DFT results

KCuOsBr6 (space group P312, #149) by r²SCAN+rVV10 => computed band gap of the insulating spin channel 2.38 eV
Na4Cd3PaO8 (space group R-3m, #166) by DFT (r2SCAN) => computed band gap of the insulating spin channel 3.09 eV
LiMn3Cl8 (space group C2/m, #12) by r²SCAN+U+rVV10 => computed band gap of the insulating spin channel 4.15 eV
NpHTeI (space group R3m) by r²SCAN+rVV10 => computed band gap of the insulating spin channel 2.16 eV